Calculated properties

We ran DFT-r2SCAN on neutral H at an interstitial site in trigonal BaSi₂ (space group P3̄m1) (supercell size: 27 atoms) and found that its max. displacement of host atoms is 0.159 Å.
We ran DFT-r2SCAN on a neutral O vacancy in LaCoPoO6 (space group P312) (27-atom cell) and found that its max. displacement of host atoms is 0.347 Å.
We ran DFT-PBEsol on a neutral Li interstitial in CsSnF2Br (space group Cm) (35-atom cell) and found that its max. displacement of host atoms is 2.523 Å.
We ran DFT-r2SCAN on neutral B at an interstitial site in ScHf₂Al₉ (space group P4/mmm) (supercell size: 24 atoms) and found that its max. displacement of host atoms is 0.179 Å.
We ran DFT-r2SCAN on neutral interstitial Y in YGaAl₂ (space group P4/mmm) (supercell size: 32 atoms) and found that its max. displacement of host atoms is 0.732 Å.
We ran DFT-r2SCAN on neutral interstitial F in K₂IrF₆ (space group P3̄m1) (supercell size: 27 atoms) and found that its max. displacement of host atoms is 0.807 Å.
We ran DFT-r2SCAN on a neutral missing O atom (next to 2 Ru) in Sr₃TiRuO₇ (space group I4mm) (supercell size: 48 atoms) (remark: doubtful: the cells may differ in a second way, such as a distortion that only some of them made, so their differences needn't come from the stated change) and found that its max. displacement of host atoms is 0.284 Å.
We ran DFT-r2SCAN on neutral H at an interstitial site in Pt₄Pd₄Bi (space group I4/mmm) (supercell size: 27 atoms) and found that its max. displacement of host atoms is 0.045 Å.